Calculated properties

hexagonal Hg2NBr, substitutional S impurity at the Br site (S_Br) (11-fold site), 1 out of 8; DFT-r2SCAN; net spin moment of the cell 1 μB; largest spin moment on one atom 0.791 μB
Mg3Au2Zn2 in Cmmm, neutral Au-on-Zn antisite defect (Au_Zn), supercell of 28 atoms; HSE03 (remark: doubtful); density of states within about 0.4 eV of the Fermi level 0.240 states/eV per atom
CaTi2O4 in Cmcm, substitutional Sn impurity at the Ti site (Sn_Ti), 1 out of 12; DFT-PBEsol; substitution energy 5.32 eV
CaZn2Al2(100) surface in I4/mmm, 6.1 Å thin film; PET-OMat-S (machine-learned potential); surface energy 0.91 J/m2
ordered Na0.25Li0.75CaTlSn in P-43m; PET-MAD-S 1.6 (machine-learned potential); formation energy -0.44 eV/atom
HgMnO3 in R-3, neutral O vacancy (V_O), 40-site supercell, all Δμ = 0 relative to the elemental phases; DFT-HSE06 (remark: doubtful: it includes the strain energy of another functional's geometry); formation energy 1.93 eV
Cu2SnCl6 in R3; r2SCAN+rVV10 (remark: doubtful: it includes the strain energy of another functional's geometry); formation energy -0.93 eV/atom
Ag6AsPO8 in R3; DFT (LDA) (remark: doubtful: it includes the strain energy of another functional's geometry); formation energy -0.95 eV/atom
MnHfAs2 in P-3m1; DFT-r2SCAN; density of states within about 0.4 eV of the Fermi level 0.320 states/eV per atom; spin polarisation near the Fermi level 1.70 %; shear modulus (Hill average) 60.25 GPa; Young's modulus (Hill average) 146.9 GPa; elastic constant C11 159.5 GPa; elastic constant C12 50.66 GPa
Hf2Cr3Mn in R-3m; DFT-PBEsol; density of states within about 0.4 eV of the Fermi level 0.837 states/eV per atom
BaRhBiO6 in P312, neutral O vacancy (V_O), supercell of 27 atoms; DFT-HSE06; calculated gap between filled and empty levels 0.797 eV; net spin moment of the cell 4 μB; largest spin moment on one atom 1.106 μB
MgZn2WO6 in R3, Cu substituting for Zn (3-fold site), 1 in 8; optB86b-vdW (remark: doubtful: it includes the strain energy of another functional's geometry); substitution energy 2.47 eV
ordered InP0.4As0.2Sb0.4(100) surface in Imm2, 6.5 Å thin film; DFT-HSE06; ionization potential 5.28 eV
TiTaSb in I4/mmm, (100) surface, 8.0 Å film; DFT-r2SCAN; surface energy 1.74 J/m2
RuCuAl3(110) surface in I4mm, 8.8 Å thin film; DFT-r2SCAN; surface energy 1.38 J/m2
Hf4NbC5(100) surface in I4/m, 10.8 Å thin film; r2SCAN+SOC; work function 3.62 eV
ordered Mg0.4Hg0.2Zn0.4Se(100) surface in I-4m2, 6.2 Å thin film; SOGGA; calculated smallest direct gap 1.410 eV
Ra2YMoO6 in Fm-3m, (110) surface, 6.0 Å film; r2SCAN+rVV10 (remark: doubtful: it includes the strain energy of another functional's geometry); surface energy 1.43 J/m2
Be2ZnTe3 in Cc; DFT-HSE06; lattice constant a 7.095 Å; lattice constant b 12.32 Å; lattice constant c 7.083 Å; density 5.296 g/cm³; mean distance to the nearest neighbour 2.470 Å; β of the conventional cell 109.2 °
ZrRuAl in P-62m; DFT-r2SCAN; formation energy -0.67 eV/atom
Hf6ZrTi2 in P6/mmm; vdW-DF3-opt2; calculated band gap 0.00 eV
Sn3Sb2As(100) surface in I4/mmm, 8.5 Å thin film; HSE12 (remark: doubtful: it includes the strain energy of another functional's geometry); surface energy 0.33 J/m2
HfPdNiAl in P-6m2; r2SCAN+rVV10; density of states within about 0.4 eV of the Fermi level 0.511 states/eV per atom
Sr2Ag2Ga in C2/c, (100) surface, 5.0 Å film; HISS; density of states within about 0.2 eV of the Fermi level 0.620 states/eV per atom